Computed values

compound & symmetry & system & theory & remark & phonon thermal conductivity at 200 K [W/(m·K)] & phonon thermal conductivity at 400 K [W/(m·K)] & phonon thermal conductivity at 600 K [W/(m·K)] \\
\hline
4H-silicon carbide & - & Al dopant on a C site (AlC), 4H, h-site C, charge +3, 2 unpaired electrons, Al off-site, interstitial-plus-vacancy-like, no free-carrier scattering, 1×10²⁰ cm⁻³, direction-averaged & r2SCAN + T-matrix and Boltzmann transport & this method missed its lab check on dopants that give free carriers; the defect's scattering is probably a little low; leaves out scattering by the defect's spin or reorientation & 258 & 114 & 79.1 \\
B4 zinc oxide & - & Mn dopant on a Zn site (MnZn), neutral charge state, spin moment 5 μ$_B$, defect density 1×10²⁰ cm⁻³, orientationally averaged & PBEsol (partly with r2SCAN force constants) + T-matrix and Boltzmann transport & the same calculation in r2SCAN missed its lab check; leaves out scattering by the defect's spin or reorientation & 68.5 & 29.7 & 17.9 \\
rock salt magnesium oxide & - & C at an interstitial site (C$_\text{i}$), defect charge +4, concentration 1e20 cm⁻³, carrier-phonon scattering not included & PBEsol (partly with r2SCAN force constants) + T-matrix and Boltzmann transport & the same calculation in r2SCAN missed its lab check on dopants that give free carriers; the defect's scattering is probably a little low & 44.5 & 25.8 & 18.2 \\
wurtzite GaN & P63mc & interstitial Fe, charge +2, 4 unpaired electrons, no free-carrier scattering, 1e20 defects/cm³, averaged over directions & r2SCAN + T-matrix and Boltzmann transport & this method missed its lab check on dopants that give free carriers; the defect's scattering is probably a little low; leaves out scattering by the defect's spin or reorientation & 131 & 71.8 & 53.0 \\
monoclinic hafnium oxide & - & F at an interstitial site (F$_\text{i}$), -1 charge state, 1 × 10²⁰ defects per cm³, excluding scattering by free carriers, isotropic average & PBEsol (partly with r2SCAN force constants) + T-matrix and Boltzmann transport & the same calculation in r2SCAN missed its lab check on dopants that give free carriers; the defect's scattering is probably a little low; the host's anharmonic force constants fit less well than usual & 15.7 & 8.17 & 5.73 \\
zinc blende gallium antimonide & #216 & antimony vacancies, defect charge +3, concentration 1e20 cm⁻³, carrier-phonon scattering not included & PBEsol (partly with r2SCAN force constants) + T-matrix and Boltzmann transport & the same calculation in r2SCAN missed its lab check on dopants that give free carriers; the defect's scattering is probably a little low; the host's gap nearly or wholly closes in this functional; a lower structure may have been missed; this charge state may not be the stable one & 10.6 & 6.89 & 5.16 \\
diamond-cubic Ge & Fd-3m & Te on Ge's site, charge +1, 1 unpaired electron, no free-carrier scattering, 1e20 defects/cm³ & HSE06 (partly with r2SCAN force constants) + T-matrix and Boltzmann transport & the same calculation in r2SCAN missed its lab check on dopants that give free carriers; leaves out scattering by the defect's spin or reorientation; from a small supercell, whose images affect the defect strongly & 56.1 & 31.7 & 22.3 \\
tetragonal rutile tin dioxide & - & P dopant on an O site (PO), 1E20 defects/cm3 of charge +3, P shifted off its lattice site (interstitial-like, adjacent vacancy), no phonon scattering by carriers, direction-averaged & r2SCAN + T-matrix and Boltzmann transport & this method missed its lab check on dopants that give free carriers; the defect's scattering is probably a little low & 26.8 & 16.8 & 12.6 \\
bixbyite indium oxide & #206 & Li dopant on an In site (LiIn), In site with C2 point symmetry, q = +1, N$_{unpaired}$ = 1, no scattering by free carriers, 1×10²⁰ defects per cm³ & HSE06 (partly with r2SCAN force constants) + T-matrix and Boltzmann transport & the same calculation in r2SCAN missed its lab check on dopants that give free carriers; the defect's scattering is probably a little low; leaves out scattering by the defect's spin or reorientation; rough, as an atom is too loosely held to be harmonic & 15.1 & 7.73 & 5.50 \\
c-boron nitride & - & Fe at an interstitial site (Fe$_\text{i}$), q = -1, S = 1/2, n$_{def}$ = 1 × 10²⁰ cm⁻³, no scattering by free electrons or holes & HSE06 (partly with r2SCAN force constants) + T-matrix and Boltzmann transport & the same calculation in r2SCAN missed its lab check on dopants that give free carriers; the defect's scattering is probably a little low; leaves out scattering by the defect's spin or reorientation; may not be converged in the phonon mesh; from a small supercell, whose images affect the defect strongly & 375 & 217 & 195 \\
α-Al2O3 & R-3c & Zr on Al's site, neutral, 1 unpaired electron, 1e20 defects/cm³, averaged over directions & PBEsol (partly with r2SCAN force constants) + T-matrix and Boltzmann transport & the same calculation in r2SCAN missed its lab check; leaves out scattering by the defect's spin or reorientation; sensitive to a small gap between the defect's levels & 39.6 & 19.2 & 13.3 \\
cubic zinc telluride & - & In dopant on a Zn site (InZn), defect charge +1, concentration 1e20 cm⁻³, carrier-phonon scattering not included & PBEsol (partly with r2SCAN force constants) + T-matrix and Boltzmann transport & the same calculation in r2SCAN missed its lab check on dopants that give free carriers; the defect's scattering is probably a little low; the change in the bonds probably reaches beyond the atoms calculated & 27.5 & 13.0 & 7.87 \\
zinc-blende InAs & F-43m & La on In's site, neutral, 1e20 defects/cm³ & PBEsol (partly with r2SCAN force constants) + T-matrix and Boltzmann transport & the same calculation in r2SCAN missed its lab check; from a small supercell, whose images affect the defect strongly; the host's gap nearly or wholly closes in this functional & 11.7 & 6.71 & 4.67 \\
alpha-gallium oxide & - & Ni dopant on a Ga site (NiGa), charge state -1, 2 unpaired electrons, free-carrier scattering neglected, defect concentration 1 × 10²⁰ cm⁻³, directionally averaged & HSE06 (partly with r2SCAN force constants) + T-matrix and Boltzmann transport & the same calculation in r2SCAN missed its lab check on dopants that give free carriers; the defect's scattering is probably a little low; leaves out scattering by the defect's spin or reorientation & 24.4 & 10.4 & 6.84 \\
zinc blende gallium arsenide & - & Cr dopant on a Ga site (CrGa), 1×10^20 uncharged defects per cm³, each with 3 unpaired electrons & PBEsol (partly with r2SCAN force constants) + T-matrix and Boltzmann transport & the same calculation in r2SCAN missed its lab check; leaves out scattering by the defect's spin or reorientation; rough, as its electronic state depends on the k-points & 19.6 & 11.9 & 8.55 \\
hexagonal indium nitride & - & Fe at an interstitial site (Fe$_\text{i}$), charge state +2, 4 unpaired electrons, free-carrier scattering neglected, defect concentration 1 × 10²⁰ cm⁻³, directionally averaged & PBEsol (partly with r2SCAN force constants) + T-matrix and Boltzmann transport & the same calculation in r2SCAN missed its lab check on dopants that give free carriers; the defect's scattering is probably a little low; leaves out scattering by the defect's spin or reorientation; the host's gap nearly or wholly closes in this functional & 74.0 & 39.5 & 27.8 \\